Computed values

Compound	Case	Theory	Maximum force opposing ejection of the F atom [eV/Å]	Height of the F atom above its initial position when the force peaks [angstrom]	Exit angle relative to the surface normal as the fluorine breaks free [degrees]	Tangential kinetic energy of the fluorine atom as it breaks free of the surface [eV]	Instantaneous kinetic energy of the substrate atoms as the F breaks clear [eV]	Maximum displacement magnitude among slab atoms when the F recoil has just cleared the surface [angstrom]
(2×1)-reconstructed Si(100) surface with one Cl per dimer atom, of which 1.7 per nm² are then replaced with F	recoil ejection of F from the surface, individual trajectory of fluorine recoiling perpendicularly outward from 0.44 Å below the slab's highest atom, initial kinetic energy 6.889 eV, 1 F–Si bond to the surface, 0 K, 1.18 nm² cell	r2SCAN molecular dynamics	4.14	0.45	18	0.07	0.34	0.42